DFT results

At the PBEsol on HSE06 geometries level, Ti_Hf-Zr_Hf in monoclinic hafnium oxide (P21/c) (charge -2, spin 1, about C1 symmetry, nucleus: Ti with 7 O at 2.14 to 2.34 Å, part of the defect and with the most spin) (remark: transition-metal guests' couplings missed their lab check; the orbital term is left out, and may be large) shows an axial component of the ⁴⁷Ti hyperfine tensor, (A∥ − a_iso)/2 of -3.03 MHz.